When a neutral Zn vacancy in rock-salt ZnO (space group Fm-3m) (32-atom cell) is calculated with r2SCAN, the mean outward relaxation of the nearest neighbours around the defect is 0.150 Å and the maximum host-atom displacement is 0.150 Å. When a sheet of Ca2CuO2Br2 (space group I4/mmm) (1 layer) is calculated with MACE-MPA-0 (machine-learned potential) (remark: doubtful: it includes the strain energy of another functional's geometry), the formation enthalpy is -2.05 eV atom⁻¹. When the (100) surface of ordered Sn₀.₂₅Si₀.₇₅ (space group P2/m, No. 10) (11.4 Å film with H-terminated surfaces) is calculated with r2SCAN, the electron affinity χ is 3.86 eV. We ran PBEsol on Nb₄Co₄SnPb₃ (space group P4̄3m, No. 215) and found that its mean atomic volume is 17.6 Å³/atom. We ran PBE on the (001) surface of WCoB (space group Pnma) (13.1 Å film) (remark: doubtful: it includes the strain energy of another functional's geometry) and found that its specific surface energy is 4.04 J m⁻². When the (100) surface of TaMnGe₄ (space group C2/m, No. 12) (4.1 Å slab) is calculated with PBEsol, the total magnetic moment per atom is 0.47 μB per atom. We ran PBE0 on the (100) surface of ordered Al₀.₅Ga₀.₅N (space group P4̄m2, No. 115) (4.7 Å slab) and found that its electron affinity χ is 3.11 eV. When the (010) surface of PtNiGeSi (space group Pmc2₁, No. 26) (12.0 Å slab) is calculated with revPBE, the density of states N(E) averaged over approximately E_F ± 0.2 eV is 0.487 states/eV per atom. When Si on the As site (site 2 of 2) in Al₆P₃As₂Sb (space group P3m1, No. 156) (12.5% Si substitution) is calculated with PBE (remark: doubtful: the moment doesn't fit the electron count, so bands are partly filled on this k-mesh), the total spin moment m_s of the cell is 0.556 μB and the max. atomic spin moment m_s is 0.048 μB. When Br on the I site (3-fold site) in Cr₅P₄I₄ (space group P3m1, No. 156) (1 of 8 replaced) is calculated with PBEsol, the a-axis length is 7.246 Å, the lattice constant c is 5.913 Å, the mean distance between the dopant and its 3 nearest neighbours is 2.588 Å and the change in average atomic volume is -0.285 %. When Sb on the Te site in PtTe (space group R3̄m, No. 166) (1 of 14 replaced) is calculated with MACE-MPA-0 (machine-learned potential) (remark: doubtful: it includes the strain energy of another functional's geometry), the substitution energy is 0.28 eV. When a neutral vacant H site in Cu₄NH (space group P4̄2m, No. 111) (+1.2% biaxial strain in the (001) plane, 24-atom supercell) is calculated with HSEsol, the total spin moment m_s of the cell is 0.997 μB and the max. atomic spin moment m_s is 0.103 μB. When a (11-20) film of AlBN₂ (ca. 7 Å thick) is calculated with HSE06@PBE, the computed direct gap E_g,dir is 3.676 eV. When AlCdZr₂Ni₄In₂ (space group Amm2, No. 38) is calculated with MACE-MPA-0 (machine-learned potential), the G_Hill is 34.84 GPa, the aggregate Young's modulus Y (VRH) is 94.11 GPa and the highest Γ-point phonon frequency of the simulation cell is 216.7 cm⁻¹. When orthorhombic PdSi is calculated with LDA, the formation enthalpy is -0.60 eV atom⁻¹. When it is measured, the formation enthalpy is -57.8 kJ/mol. We ran MS2 on S on the N site in Ge₃N₄ (space group I4̄3d, No. 220) (1 of 16 replaced) (remark: doubtful: it includes the strain energy of another functional's geometry) and found that its substitution energy is 2.58 eV.